Simulation summary

formula & space group & method & elastic constant (C11) [GPa] & elastic constant (C12) [GPa] & elastic constant (C13) [GPa] & elastic constant (C22) [GPa] & elastic constant (C23) [GPa] & elastic constant (C33) [GPa] \\
\hline
Y4Co2Zn3 & P2/m & DFT-r2SCAN & 111 & 37.3 & 43.9 & 98.9 & 55.9 & 98.5 \\